DFT results

Calculations on CsC4O3SF9 (P2_1) with r²SCAN+rVV10 and r²SCAN yield an elastic constant (C11) of 22.5 GPa, an elastic constant (C12) of 11.2 GPa, an elastic constant (C13) of 7.0 GPa, an elastic constant (C22) of 22.7 GPa, an elastic constant (C23) of 9.8 GPa and an elastic constant (C33) of 31.2 GPa.

With r2SCAN, we obtain for Au3Tb3Sb4 (I-43d) an elastic constant (C11) of 144 GPa, an elastic constant (C12) of 60.0 GPa and an elastic constant (C44) of 45.1 GPa.

With r²SCAN+rVV10 and r²SCAN, we obtain for Al2S3 (Cmc2_1) an elastic constant (C11) of 144 GPa, an elastic constant (C12) of 18.9 GPa, an elastic constant (C13) of 38.1 GPa, an elastic constant (C22) of 42.1 GPa, an elastic constant (C23) of 8.9 GPa and an elastic constant (C33) of 179 GPa.

With r²SCAN+U and HSE06, we obtain for ZnFeO(PO4) (Cc) an elastic constant (C44) of 58.5 GPa, an elastic constant (C55) of 61.2 GPa, an elastic constant (C66) of 43.8 GPa, an elastic constant (C15) of 22.8 GPa, an elastic constant (C25) of -19.3 GPa and an elastic constant (C35) of -12.4 GPa.

With r²SCAN+rVV10 and r²SCAN, we obtain for CdMgTe2 (Cm) an elastic constant (C11) of 65.0 GPa, an elastic constant (C12) of 26.7 GPa, an elastic constant (C13) of 30.2 GPa, an elastic constant (C22) of 62.6 GPa, an elastic constant (C23) of 33.4 GPa and an elastic constant (C33) of 57.2 GPa.

Calculations on InZn2PN4 (Pmn2_1) with r2SCAN yield an elastic constant (C44) of 70.2 GPa, an elastic constant (C55) of 84.3 GPa and an elastic constant (C66) of 91.3 GPa.

With r²SCAN+rVV10 and r²SCAN, we obtain for NbAg3Se2S2 (Cmm2) an elastic constant (C44) of 6.4 GPa, an elastic constant (C55) of 5.9 GPa and an elastic constant (C66) of 22.3 GPa.

With r2SCAN, we obtain for Cu4La4O4SeS3 (P4mm) an elastic constant (C11) of 158 GPa, an elastic constant (C12) of 67.6 GPa, an elastic constant (C13) of 60.5 GPa, an elastic constant (C33) of 111 GPa, an elastic constant (C44) of 37.4 GPa and an elastic constant (C66) of 64.2 GPa.